{"compound": "CaOF", "space_group": "C2/m", "method": "r²SCAN", "elastic Debye temperature [K]": 530.4}